DFT results

We ran r2SCAN on HSE06 geometries on the point defect Pt_Sn in rutile tin(IV) oxide (charge +1, spin 1/2, about D2h symmetry, nucleus: Sn with 6 O at 2.05 to 2.16 Å, 3.73 Å from the atom with the most spin, mean of 4 alike) (remark: the isotropic part lacks core polarization) and found that its isotropic ¹¹⁹Sn hyperfine coupling a is 47.7 MHz and its axial ¹¹⁹Sn hyperfine coupling b (A∥ = a + 2b) is 1.61 MHz.